{"compound": "(100) surface of Si0.5Ge0.5 in the 2×1 reconstruction with one Cl at each end of every dimer", "system": "etch step (*Ge)(*Si)(*SiCl)GeCl + H(g) → (*Ge)(*Si)GeHCl + *SiCl• (H• breaking the Ge-Si dimer bond, from the Ge side), at a site with one Ge that starts bonded to Cl at 2.16, Si at 2.41, Si at 2.47 and Ge at 2.44 Å, whose 2.47 Å bond breaks, 1.22 nm² cell", "method": "rev-vdW-DF2//r2SCAN+rVV10", "remark": "not checked against measurements; one random arrangement of the alloy", "reaction energy ΔEr (product relative to isolated reactants) [eV]": -1.31}
{"compound": "PtAl2 (platinum dialuminide)", "space_group": "Fm-3m", "system": "substrate-free layer, 0.63 nm thick, parallel to the (110) plane, 3-atomic-layer-thick film", "method": "PBEsol on rescaled r2SCAN geometries", "remark": "not checked against measurements", "per-atom excess energy E_exc vs. bulk (0 K) [eV/atom]": 0.528, "excess energy per unit nominal surface area at 0 K [J/m²]": 1.55}
{"compound": "interstitial-type O defect near the boundary of non-crystalline Al2O3 on non-crystalline SiO2", "system": "0.5 Å into the amorphous Al2O3 from interface 2, bonded to 1 O + 1 Si at charge +1, bonded to 1 Al + 1 Si at charge -2, Fermi level at the VBM of amorphous Al2O3, against O2 molecules", "method": "r2SCAN", "remark": "one site in one model; the defect moves or rebonds away from this site; not checked against measurements", "formation energy for a defect charge of -1 [eV]": 1.83, "formation energy for a defect charge of -2 [eV]": 3.24}
{"compound": "In-Ga-O in the amorphous phase (In:Ga at. ratio 1:5)", "system": "In atom (bonded to 5 O; 3.94 Å from the defect) at an O vacancy holding two H (charge 0; as two H on metals; the missing O was bonded to 3 Ga; nearest metals Ga at 1.9 Å, Ga at 2.0 Å, Ga at 2.1 Å, Ga at 3.7 Å and Ga at 3.9 Å)", "method": "r2SCAN", "remark": "not checked against measurements; a learned potential made the glass; with the core hole its sign may differ", "initial-state ΔBE(In 1s) vs. the In mean in the defect-free film [eV]": -0.04, "initial-state contribution to the In 1s binding energy shift, referenced to the same atom with no defect present [eV]": 0.08}